Computed values

Formula  Symmetry  Case  Theory  Remark  Electron work function [eV]  expt.
(001)-oriented tantalum diarsenide surface  #12  20.2 Å thick film  optB88-vdW  -  5.2  -
Ta1 Te4 W1  -  2D sheet  GGA-PBEsol  -  5.0  -
GeSSe  P3m1  sheet, 4 layers  PBEsol+D3(BJ)  doubtful  5.5  -
(11-20)-oriented hexagonal tungsten mononitride surface  #187  14.2 Å thick film  LDA  -  4.8  WN (phase not stated): work function = 5 eV
(100)-oriented Co1 Cr1 Cu1 surface  #44  6.2 Å thick film  optB88-vdW  doubtful  4.3  -
(0001)-oriented corundum vanadium sesquioxide surface  #167  7.1 Å thick film  GGA-PBEsol  -  3.3  V2O3 (R-3c): work function = 4.9 eV (average for clean surface)
(10-10)-oriented C2 Mo1 V1 surface  #166  4.3 Å thick film  vdW-DF-cx  -  4.4  -
(0001)-oriented sodium surface  #194  6.2 Å thick film  GGA-PBEsol  -  3.0  Na (Im-3m): work function = 2.7 eV (polycrystal, preferred literature value)